Q: What does MACE-MPA-0 (machine-learned potential) give for Hg$_2$Sn$_2$S$_2$TeSe (Pmm2, #25)?
A: The formation energy is -0.22 eV atom⁻¹.

Task: estimate the revPBE+D3(BJ) result for BeHgS$_2$ (R3m, #160).
Answer: formation energy -0.55 eV atom⁻¹

Q: What does rev-vdW-DF2 give for YSc$_2$AlN$_4$ (P1, #1) (P1-ordered, unlike-pair fraction 58%) (remark: doubtful: it includes the strain energy of another functional's geometry)?
A: The formation energy is -1.80 eV atom⁻¹.

Q: What does DFT (PBE) give for Y$_3$MnB$_7$ (Cmcm, #63)?
A: The formation energy is -0.61 eV atom⁻¹.

Task: estimate the PET-OMAD-S (machine-learned potential) result for Al2Se2Te (R-3m) (remark: doubtful: it includes the strain energy of another functional's geometry).
Answer: formation energy -0.63 eV atom⁻¹

Task: estimate the DFT (PBEsol) result for TiTaNbCo$_9$ (P4mm, #99) (remark: doubtful: it includes the strain energy of another functional's geometry).
Answer: formation energy -0.24 eV atom⁻¹

Task: estimate the r2SCAN meta-GGA result for ScNbGa$_4$ (F222, #22) (remark: doubtful: it includes the strain energy of another functional's geometry).
Answer: formation energy -0.24 eV atom⁻¹

Q: What does DFT (PBE) give for Co$_3$IrSiGe (Pm, #6)?
A: The formation energy is -0.26 eV atom⁻¹.

Q: What does MACE-MPA-0 (machine-learned potential) give for hexagonal vanadium disilicide?
A: The formation energy is -0.49 eV atom⁻¹.
In the lab, VSi2 (P6222) shows a formation enthalpy of -30 kcal/mol, or -0.434 eV/atom (298 K).

Q: What does r2SCAN meta-GGA give for NaLaTi2O6 (I-42m)?
A: The formation energy is -3.37 eV atom⁻¹.

Task: estimate the optB88-vdW result for ScBiSe$_2$Te (R3m, #160).
Answer: formation energy -1.05 eV atom⁻¹

Task: estimate the r2SCAN meta-GGA result for Mg$_2$SnSiN$_4$ (I$\bar{4}$, #82).
Answer: formation energy -0.89 eV atom⁻¹

Q: What does PBE+U give for Ni3K2RbF9 (P63/mmc)?
A: The formation energy is -2.65 eV atom⁻¹.

Q: What does PET-OMat-S (machine-learned potential) give for Li$_2$ScTaRh$_4$ (R$\bar{3}$m, #166)?
A: The formation energy is -0.59 eV atom⁻¹.

Task: estimate the MACE-MPA-0 (machine-learned potential) result for BaAgAs (P63/mmc).
Answer: formation energy -0.80 eV atom⁻¹

Q: What does DFT (PBE) give for ZnBi2SnO6 (Cm)?
A: The formation energy is -1.28 eV atom⁻¹.